Calculated properties

Within DD-PBE0 on HSE06 geometries, the lithium–indium complex (Li(i)–In(Hf)) in baddeleyite-type hafnium dioxide (charge -1, spin 1/2, about C1 symmetry, nucleus: Hf with 7 O at 2.04 to 2.24 Å, 3.6 Å from the atom with the most spin) (remark: hardly checked against measurements for such a metal; this charge is never the stable one; the orbital term is left out, and may be large; the isotropic part lacks core polarization) is found to have an A_iso(¹⁷⁷Hf) of 9.89 MHz and a dipolar ¹⁷⁷Hf hyperfine coupling constant T (A∥ = a_iso + 2T) of -0.34 MHz.